DFT results

r²SCAN gives ThSi2-type PuSi2 an interband contribution to ε2 at 0.5 eV of 62, an interband contribution to ε2 at 0.75 eV of 41, an interband contribution to ε2 at 1 eV of 35, an interband contribution to ε2 at 1.25 eV of 33, an interband contribution to ε2 at 1.5 eV of 33 and an interband contribution to ε2 at 2 eV of 24.

r²SCAN predicts that Y3PtGe3 (space group No. 12) has an interband contribution to ε2 at 0.5 eV of 38, an interband contribution to ε2 at 0.75 eV of 42, an interband contribution to ε2 at 1 eV of 30, an interband contribution to ε2 at 1.25 eV of 16, an interband contribution to ε2 at 1.5 eV of 13 and an interband contribution to ε2 at 2 eV of 14.

r²SCAN gives SmCdGa (space group No. 189) an interband contribution to ε2 at 0.5 eV of 27, an interband contribution to ε2 at 0.75 eV of 36, an interband contribution to ε2 at 1 eV of 38, an interband contribution to ε2 at 1.25 eV of 34, an interband contribution to ε2 at 1.5 eV of 31 and an interband contribution to ε2 at 2 eV of 25.

r²SCAN gives BaMgAgAs2 (space group No. 119) an interband contribution to ε2 at 3 eV of 8.3 and an interband contribution to ε2 at 5 eV of 12.